Simulation summary

We ran HSE on GaGe2As [R3m] and found that its computed E_gap is 0.9 eV.
We ran HSE on AgMn(SeO4)2 [P-1] and found that its computed E_gap is 2.5 eV.
When Ti7Tc3O20 [I41md] is calculated with r2SCAN+U, the computed E_gap is 1.0 eV.
When Cu2NiWO5 [P-1] is calculated with r2SCAN+U, the computed E_gap is 0.9 eV.
We ran HSE on ordered ZnSe0.5S0.5 [I-42d] and found that its computed E_gap is 2.9 eV.
When CeScCdH7 [P-1] is calculated with r2SCAN+rVV10, the computed E_gap is 0.0 eV.
We ran HSE on AgAuBr3 [C2/m] and found that its computed E_gap is 1.2 eV.
When Ti3O2 [C2/m] is calculated with r2SCAN+U, the computed E_gap is 0.1 eV.
When ScVIr5SnB2 [Pmc21] is calculated with HSE, the computed E_gap is 0.0 eV.
We ran HSE on PbCu2O4 [I41/a] and found that its computed E_gap is 0.5 eV.
We ran r²SCAN on YMn2CmO3Se2 [C222] and found that its computed E_gap is 1.8 eV.
When Sr3MgTcO6 [R-3c] is calculated with r²SCAN, the computed E_gap is 2.0 eV.
When YbBeCl4 [Pnna] (start: r²SCAN) is calculated with GW (G0W0@r2SCAN), the computed E_gap is 3.2 eV.
When InTe2 [C2/m] is calculated with r2SCAN+rVV10, the computed E_gap is 0.0 eV.
When BeGa2GeN4 [Pna21] is calculated with r²SCAN, the computed E_gap is 3.1 eV.
We ran r2SCAN+U on Li2LaCu3Ru2O12 [Pn-3] and found that its computed E_gap is 0.0 eV.